DFT results

Within GGA-PBEsol, Ca3Ni7Ge2 in R-3m is found to have a D(E) averaged from about 0.4 eV below to about 0.4 eV above EF of 0.609 states/eV per atom, an isotropic shear modulus μ (Hill approximation) of 55.00 GPa, a Young's modulus (Voigt–Reuss–Hill average) of 141.2 GPa, an elastic modulus C11 of 174.3 GPa, an elastic modulus C12 of 64.49 GPa and an elastic modulus C13 of 73.38 GPa.

Aluminum at the tungsten position in β-tungsten diphosphide (8.33% Al) was studied in r²SCAN, where its D(E) averaged from about 0.4 eV below to about 0.4 eV above EF equals 0.200 states/eV per atom.

Within N12-SX, hafnium at the scandium position (12-fold site) in hexagonal Sc6ZnSb2 in P-62m, no. 189 (16.7% Hf) is found to have a D(E) averaged from about 0.4 eV below to about 0.4 eV above EF of 0.778 states/eV per atom.

Within r²SCAN, orthorhombic Ti2CoNiSi2 in Pmc2_1, no. 26 is found to have a D(E) averaged from about 0.4 eV below to about 0.4 eV above EF of 0.676 states/eV per atom and an alloy formation enthalpy from the Pnma parent compounds TiCoSi and TiNiSi of 9.774 meV/atom.